Simulation summary

r²SCAN+rVV10 run on PbSi2CGe2 in P3m1, #156 (remark: doubtful: it includes the strain energy of another functional's geometry) finished: ΔHf = 0.3 eV per atom
GGA-PBEsol run on Sn3Zr2TiO9 in Amm2 finished: ΔHf = -2.4 eV per atom
LAK run on InScAl2Se6 in Cm, #8 (remark: doubtful: it includes the strain energy of another functional's geometry) finished: ΔHf = -1.0 eV per atom
GGA-PBE run on Sr4ScNbO8 in C2/m finished: ΔHf = -3.0 eV per atom